Compound  System  Functional  Remark  E_seg relative to a substitutional site in bulk Si (negative if bound) [eV]
As substituting for Si at the Σ7 (321)[-111] symmetric tilt grain boundary in diamond-cubic Si  substituting for Si 1.6 Å from the boundary plane, charge +1, one solute atom per 1.66 nm²  r²SCAN  not checked against measurements; no finite-size charge correction  -0.14